Simulation summary

Calculations on BaPb2(BO3)2 (P-3) with r²SCAN+rVV10 yield an E_f of -2.3 eV per atom.
Calculations on Fe2TiCl8 (C2/m) with r²SCAN+U+rVV10 yield an E_f of -1.3 eV per atom.
With r²SCAN, we obtain for Hf6As2S (C2/m) an E_f of -0.9 eV per atom.
Calculations on VFe4 (I4/m) with r²SCAN yield an E_f of -0.1 eV per atom.